the aqueous cleavage of the Hf-N bond of HfF3-NH2 (a cluster model of the oxidised surface of a nitride of Hf) by acid hydrolysis with H3O⁺, 3 further explicit waters, etchant at 1 mol/L, hydrolysis; PBE0-D3(BJ)/SMD//B3LYP-D4 (remark: this method missed its lab check; includes the metal's uptake of water; the metal may hold too few waters); ΔGRC relative to isolated reactants (T = 25 °C) -142.3 kJ/mol; TS ΔG relative to infinitely separated reactants, Hf-N cleavage and H transfer, 25 °C -91.1 kJ/mol; Gibbs free energy change from the separated reactants to the product complex at 25 °C -165.3 kJ/mol
reaction in which H3PO4 cleaves the B–O bond of the borosilicate glass model fragment B(OH)2-OSi(OH)3 in an aqueous medium, no further explicit solvent waters, etchant at 1 M, associative pathway; LC-ωPBE-D3(BJ)/SMD//B3LYP-D4 (remark: this method missed its lab check); ΔGRC relative to isolated reactants (T = 25 °C) 5.4 kJ/mol; G_rel of the B–O bond-forming, H-transfer transition state TS1 (25 °C, zero at separated reactants) 46.6 kJ/mol; Gibbs free energy of the intermediate (adduct) relative to the separated reactants at 25 °C 45.0 kJ/mol; G(TS2) − G(separated reactants) for the B–O bond-breaking step at 25 °C 50.0 kJ/mol; Gibbs free energy change from the separated reactants to the product complex at 25 °C 19.9 kJ/mol
the aqueous cleavage of the Si-N bond of Si(NHSiH3)2F-NHSiH3 (a cluster model of silicon nitride) by water (helped by acetic acid), 3 further explicit waters, etchant at 1 mol/L, associative path; PBE0-D3(BJ)/SMD//B3LYP-D4 (remark: this method missed its lab check); ΔGRC relative to isolated reactants (T = 25 °C) 18.9 kJ/mol; free energy of the Si–O bond-forming transition state TS1 relative to the isolated reactants at 25 °C 46.3 kJ/mol; free-energy difference at 25 °C (first intermediate, an adduct, minus separated reactants) 36.7 kJ/mol; G_rel of the 2nd TS (H transfer, 25 °C, reference: reactants at infinite separation) 39.1 kJ/mol; second-intermediate free energy referenced to the free reactants (adduct, 25 °C) 27.7 kJ/mol; ΔG(separated reactants → adduct IM3) at 25 °C 14.2 kJ/mol
the aqueous cleavage of the Ge-O bond of Ge(OH)3-OGe(OH)3 (a cluster model of GeO2) by HF, no further explicit waters, etchant at 1 mol/L, associative path; ωB97M-V/C-PCM//B3LYP-D4 (remark: this method missed its lab check); ΔGRC relative to isolated reactants (T = 25 °C) 2.2 kJ/mol; G_rel of the Ge–F bond-forming, H-transfer transition state TS1 (25 °C, zero at separated reactants) 60.2 kJ/mol; Gibbs free energy of the intermediate (adduct) relative to the separated reactants at 25 °C -9.9 kJ/mol; ΔG(TS2, Ge–O cleavage + H transfer) vs. separated reactants at 25 °C 64.1 kJ/mol; Gibbs free energy change from the separated reactants to the product complex at 25 °C 5.8 kJ/mol
the aqueous cleavage of the Si-N bond of Si(OH)3-N(CH3)SiH3 (a cluster model of SiCN) by acid hydrolysis with H3O⁺, 3 further explicit waters, etchant at 1 mol/L, associative path; LC-ωPBE-D3(BJ)/SMD//B3LYP-D4 (remark: this method missed its lab check); ΔGRC relative to isolated reactants (T = 25 °C) 17.7 kJ/mol; free energy of the Si–O bond-forming transition state TS1 relative to the isolated reactants at 25 °C 34.7 kJ/mol; Gibbs free energy of the intermediate (adduct) relative to the separated reactants at 25 °C 19.7 kJ/mol; ΔG(TS2, Si–N cleavage + H transfer) vs. separated reactants at 25 °C 36.2 kJ/mol; Gibbs free energy change from the separated reactants to the product complex at 25 °C -47.4 kJ/mol
aqueous cleavage of the Si-N bond of SiCl(OH)2-NHSiH3 (a cluster model of nitride with leftover Cl) by HF2⁻ with NH4⁺, 3 extra explicit H2O, [preassociated etchant] = 1 M, associative mechanism; ωB97M-V/SMD//B3LYP-D4 (remark: this method missed its lab check); ΔGRC relative to isolated reactants (T = 25 °C) 15.5 kJ/mol; G_rel of the Si–F bond-forming, H-transfer transition state TS1 (25 °C, zero at separated reactants) 38.6 kJ/mol; free-energy difference at 25 °C (first intermediate, an adduct, minus separated reactants) 5.4 kJ/mol; ΔG(TS2, 2 H transfers) vs. separated reactants at 25 °C 21.7 kJ/mol; second-intermediate free energy referenced to the free reactants (adduct, 25 °C) -7.2 kJ/mol; Gibbs energy ΔG of the Si–N bond-breaking transition state TS3 at 25 °C referenced to infinitely separated reactants 3.4 kJ/mol
the aqueous cleavage of the Ti-N bond of Ti(OH)3-NH2 (a cluster model of the oxidised surface of a nitride of Ti) by HF, 3 further explicit waters, etchant at 1 mol/L, a path on which the metal first binds the new group; ωB97M-V/SMD//B3LYP-D4 (remark: this method missed its lab check; includes the metal's uptake of water; the metal may hold too few waters); ΔGRC relative to isolated reactants (T = 25 °C) -24.7 kJ/mol; free energy of the Ti–F bond-forming transition state TS1 relative to the isolated reactants at 25 °C -1.4 kJ/mol; free energy at 25 °C of the intermediate with the bond unbroken and a new non-aqua ligand on the metal centre, relative to the isolated reactants -50.9 kJ/mol; G(TS2) − G(separated reactants) for the Ti–N bond-breaking step at 25 °C -18.0 kJ/mol
hydrolytic Si–Cl bond cleavage by aqueous acid (H3O⁺) in the Si(SiH3)3–Cl cluster model of halogen-etched Si, direct path (no adduct), 1 extra explicit water, 1 M etchant; ωB97M-V/C-PCM//B3LYP-D4 (remark: this method missed its lab check; with so few waters the separated reactants lie too high, so the etchant seems too reactive); ΔGRC relative to isolated reactants (T = 25 °C) 36.8 kJ/mol
nucleophilic cleavage of the Si–O bond in Si(OH)3-OH by aqueous F⁻, 2 additional explicit H₂O, etchant at 1 mol L⁻¹, associative reaction path; ωB97M-V/C-PCM//B3LYP-D4 (remark: this method missed its lab check); ΔGRC relative to isolated reactants (T = 25 °C) -7.9 kJ/mol; free energy of the Si–F bond-forming transition state TS1 relative to the isolated reactants at 25 °C 21.6 kJ/mol; Gibbs free energy of the intermediate (adduct) relative to the separated reactants at 25 °C 9.8 kJ/mol; ΔG(TS2, Si–O cleavage + H transfer) vs. separated reactants at 25 °C 54.6 kJ/mol; Gibbs free energy change from the separated reactants to the product complex at 25 °C 10.1 kJ/mol
SiGe oxide etching by aqueous HF plus H3O⁺ (cluster Ge(OH)3-OSiH3, Ge-O bond broken), 3 extra explicit H2O, [preassociated etchant] = 1 M, associative mechanism; DLPNO-CCSD(T)/CBS//B3LYP-D4 plus ωB97M-V/SMD solvation (remark: this method missed its lab check); ΔGRC relative to isolated reactants (T = 25 °C) 26.5 kJ/mol
the aqueous cleavage of the Si-N bond of Si(NH2)2(OH)-NH2 (a cluster model of silicon nitride) by H3PO4 with H3O⁺, 3 further explicit waters, etchant at 1 mol/L, its parts already together, associative path; LC-ωPBE-D3(BJ)/SMD//B3LYP-D4 (remark: this method missed its lab check); ΔGRC relative to isolated reactants (T = 25 °C) -44.0 kJ/mol; free-energy difference at 25 °C (first intermediate, an adduct, minus separated reactants) -112.5 kJ/mol; G_rel of the 2nd TS (H transfer, 25 °C, reference: reactants at infinite separation) -99.8 kJ/mol; second-intermediate free energy referenced to the free reactants (adduct, 25 °C) -111.5 kJ/mol; ΔG(TS3, Si–O formation) vs. separated reactants at 25 °C -80.0 kJ/mol; ΔG(separated reactants → adduct IM3) at 25 °C -132.4 kJ/mol
breaking of the silicon–silicon bond in SiH3-SiH3 (a molecular model of silicon) by the HF2⁻ ion in water, 1 additional explicit water molecule(s), etchant 1 mol/L, associative pathway; r2SCAN-D4/SMD//B3LYP-D4 (remark: this method missed its lab check; with so few waters the separated reactants lie too high, so the etchant seems too reactive); ΔGRC relative to isolated reactants (T = 25 °C) 30.0 kJ/mol; Gibbs free energy of the intermediate (adduct) relative to the separated reactants at 25 °C 59.3 kJ/mol; Gibbs free energy change from the separate reactants to transition state 2 (Si–Si bond rupture with 2 H transfers) at 25 °C 87.0 kJ/mol; Gibbs free energy change from the separated reactants to the product complex at 25 °C -70.5 kJ/mol
cleavage of the Si-C bond in SiF3-CH2NH2 by aqueous OH⁻, a cluster model for as-deposited and plasma-treated low-k dielectrics, 3 additional explicit H₂O, etchant at 1 mol L⁻¹, associative reaction path; ωB97M-V/C-PCM//B3LYP-D4 (remark: this method missed its lab check); ΔGRC relative to isolated reactants (T = 25 °C) 37.1 kJ/mol; G_rel of the Si–O bond-forming, H-transfer transition state TS1 (25 °C, zero at separated reactants) 44.0 kJ/mol; free-energy difference at 25 °C (first intermediate, an adduct, minus separated reactants) -72.2 kJ/mol; relative Gibbs energy of TS2 (Si-O formation and H transfer, 25 °C, separated reactants = 0) -21.1 kJ/mol; second-intermediate free energy referenced to the free reactants (adduct, 25 °C) -58.5 kJ/mol; TS3 ΔG relative to infinitely separated reactants, Si-C cleavage and H transfer, 25 °C 42.3 kJ/mol
reaction in water in which ClO⁻ oxidizes the Ge-H bond of Ge(SiH3)3-H (a molecular model of SiGe), +3 explicit H2O, 1 M etchant, 1-step oxidation; ωB97M-V/SMD//B3LYP-D4 (remark: this method missed its lab check); ΔGRC relative to isolated reactants (T = 25 °C) 37.8 kJ/mol; Gibbs energy of the transition state relative to the separated reactants (Ge-O forms, H-O forms, Ge-H breaks and O-Cl breaks, 25 °C) 113.1 kJ/mol; Gibbs free energy change from the separated reactants to the product complex at 25 °C -300.8 kJ/mol
the aqueous cleavage of the Hf-N bond of HfF3-NHHf(OH)3 (a cluster model of the oxidised surface of a nitride of Hf) by water, 3 further explicit waters, in pure water, hydrolysis; LC-ωPBE-D3(BJ)/SMD//B3LYP-D4 (remark: this method missed its lab check; includes the metal's uptake of water; the metal may hold too few waters; forms with a further bridge, which can be much lower, were left out); ΔGRC relative to isolated reactants (T = 25 °C) -205.4 kJ/mol; Gibbs energy of the activated complex for hafnium–nitrogen bond rupture minus that of the isolated reactants at 25 °C -140.1 kJ/mol; Gibbs free energy change from the separated reactants to the product complex at 25 °C -235.5 kJ/mol
rupture of the Si–O linkage of SiF3-OH by H3PO4 acting together with H3O⁺ in water, 3 extra explicit H2O, [preassociated etchant] = 1 M, associative mechanism; LC-ωPBE-D3(BJ)/SMD//B3LYP-D4 (remark: this method missed its lab check); ΔGRC relative to isolated reactants (T = 25 °C) 29.7 kJ/mol; free energy of the Si–O bond-forming transition state TS1 relative to the isolated reactants at 25 °C 40.4 kJ/mol; free-energy difference at 25 °C (first intermediate, an adduct, minus separated reactants) 11.6 kJ/mol; G_rel of the 2nd TS (H transfer, 25 °C, reference: reactants at infinite separation) 38.9 kJ/mol; second-intermediate free energy referenced to the free reactants (adduct, 25 °C) 24.9 kJ/mol; ΔG(TS3, Si–O cleavage + H transfer) vs. separated reactants at 25 °C 59.4 kJ/mol